Computed values

Compound, Symmetry, System, Method, Remark, Result
beta-Si3N4, P63/m, "Ge_{N} defect, nitrogen site having 3 silicon neighbours, mean distance 1.73 Å, excess of spin-up over spin-down worth 0 μB at charge +1 and 1 μB at charge 0", r2SCAN meta-GGA, one charge is never the lowest (negative U); such values missed their lab check, "photoluminescence linewidth at 0 K for recombination of a conduction-band electron with the defect in charge state +1 0.55 eV; PL FWHM (0 K, hole capture, initial charge 0) 0.44 eV"
4H-SiC, -, "F_{C} defect, C(k) site, total magnetization 1 μ_B (q = +2) and 0 μ_B (q = +1)", HSE06 hybrid DFT, one charge is never the lowest (negative U); such values missed their lab check, photoluminescence linewidth at 0 K for recombination of a conduction-band electron with the defect in charge state +2 0.31 eV
Si, -, "Fe_{i} defect, N↑ − N↓ equivalent to 3 μB at q = +1 and 2 μB at q = 0", DD-r2SCAN, this level is far from its measurements; such values missed their lab check, "photoluminescence linewidth at 0 K for recombination of a conduction-band electron with the defect in charge state +1 0.12 eV; PL FWHM (0 K, hole capture, initial charge 0) 0.12 eV"
monoclinic ZrO2, -, "Rh_{Zr} defect, net spin moment: 1 μB for charge -4, 0 μB for charge -5, metastable defect configuration for charge -5", HISS, one charge is never the lowest (negative U); it has rearranged away from the named sites; a lower electronic state was found; one vibration describes it poorly; the host also self-traps holes; such values missed their lab check, "PL FWHM (0 K, hole capture, initial charge -5) 0.41 eV"
monoclinic HfO2, P21/c, "Re on Hf's site, net spin 3 μB at charge 0 and 2 μB at charge -1", HSE06 hybrid DFT, the host also self-traps holes; such values missed their lab check, "PL FWHM (0 K, hole capture, initial charge -1) 0.52 eV"
GaN, -, "Sn_{Ga}-V_{N} pair, N↑ − N↓ equivalent to 0 μB at q = +2 and 1 μB at q = +1", DD-r2SCAN, such values missed their lab check, "PL FWHM (0 K, hole capture, initial charge +1) 0.39 eV"
β-Ga2O3, -, "V_{Ga} defect, at the Ga site with 4 O neighbors (average distance 1.84 Å), spin moment 2 μB in the -1 charge state and 1 μB in the -2 charge state, with the -1 charge state in a metastable structure", DD-r2SCAN, one charge is never the lowest (negative U); such values missed their lab check, photoluminescence linewidth at 0 K for recombination of a conduction-band electron with the defect in charge state -1 0.61 eV
alpha-quartz SiO2, -, "Br_{O} defect, N↑ − N↓ equivalent to 1 μB at q = 0 and 0 μB at q = -1", HSE06 hybrid DFT, such values missed their lab check, "PL FWHM (0 K, hole capture, initial charge -1) 0.66 eV"
Ge, -, "V_{Ge} defect, N↑ − N↓ equivalent to 2 μB at q = -2 and 1 μB at q = -3", DD-r2SCAN, the spin is unsure; such values missed their lab check, "PL FWHM (0 K, hole capture, initial charge -3) 0.04 eV"
zinc blende SiGe, -, "C_{i} defect, ordered alloy, total magnetic moment 1 μB for q = +1 and 0 μB for q = 0", HISS, such values missed their lab check, "photoluminescence linewidth at 0 K for recombination of a conduction-band electron with the defect in charge state +1 0.15 eV; PL FWHM (0 K, hole capture, initial charge 0) 0.15 eV"
InP, -, "Ga_{P} defect, N↑ − N↓ equivalent to 1 μB at q = -1 and 0 μB at q = -2", HSE06 hybrid DFT, such values missed their lab check, "PL FWHM (0 K, hole capture, initial charge -2) 0.15 eV"